1. gallium aluminum nitride Ga2AlN3 (P3m1), biaxially strained by +1.6% in the (10-10) plane: PET-MAD-S 1.6 (machine-learned potential) V/N 11.3 Å^3/atom